Calculated properties

rVV10 run on ordered ZrW0.5Mo0.5S4 (Pmm2), substitutional P on the S site (P(S)) (next to 2 Mo and 1 Zr), 1 in 16 finished: substitution energy = 1.62 eV
PBEsol run on Mg5 Sc3(100) (I4/mmm), 12.6 Å film finished: WF = 3.77 eV
PBEsol run on Cu1 Ga2 Ta1 (P4/mmm), substitutional Nb on the Ta site (Nb(Ta)), 1 in 8 finished: substitution energy = -0.46 eV
HSE06 run on Au1 Cu1 Hf1 In1(110) (F-43m), 4.6 Å film finished: DOS within ~0.2 eV of EF = 0.494 states/eV per atom